First-principles data

| formula | system | theory | remark | chlorine-hafnium distance in the transition-state geometry, for the bond that forms [Å] | gallium-fluorine distance in the transition-state geometry, for the bond that forms [Å] | interatomic Ga-Cl distance in the activated complex (bond cleaved by the reaction) [Å] | lower bound on the imaginary frequency of the transition state [cm⁻¹] |
|---|---|---|---|---|---|---|---|
| fluorinated monoclinic HfO2(-111), with 18.3 F per nm² | ligand transfer F* + GaCl3 → Cl* + GaFCl2, which hands Cl to a top Hf atom (originally bonded to 5 F and 3 O), 1.31 nm² cell | r2SCAN+rVV10 | other bonds change too; the starting site has a lower form; the surface is metastable, as it has a lower form | 2.44 | 1.91 | 2.79 | 58 |